We ran optB88-vdW on Li$_{2}$HF in C2/m, #12 (remark: doubtful: it includes the strain energy of another functional's geometry) and found that its energy of mixing from LiF and LiH in the Fm-3m structure is 19.18 meV/atom.